Crystal & Theory & Result & lab value \\
\hline
FeB-type NdPt & r²SCAN & density 11.71 g/cc; energy relative to the most stable decomposition products -96 meV per atom; electronic DOS g(E$_{F}$) 0.53 per eV per atom & - \\
bcc vanadium(110) surface & r²SCAN & work function φ 4.9 eV & V (bcc, Im-3m): work function = 4.3 eV (photoelectric emission) \\